## (2×2)-O/Ru(0001) (0.25 ML, hcp hollow), surface Ru atom (bonded to 9 Ru, and to P of the adsorbate; 1.1 Å below the adsorbate-free surface's top heavy atom) beside intact adsorbed PCl3, areal coverage of 0.99 per square nanometer
PBEsol ΔSCF on r2SCAN+rVV10 geometries results
remark: its lab check passed, but had no case like this; at best metastable, as a reacted form is lower
Ru 3d5/2 binding energy (referenced to the Fermi level, calibrated to one measured line): 279.62 eV
Ru 3d5/2 relative binding energy (substrate line set to zero): -0.38 eV